HSE06 run on NbSe in P4/nmm (remark: doubtful) finished: average Fermi velocity = 5.459 10⁵ m/s